Simulation summary

compound  symmetry  case  functional  ΔE_sub [eV]
fergusonite YNbO4  C2/c  Pd substituting for Nb, 1 in 8  r2SCAN+D3(BJ)  11.23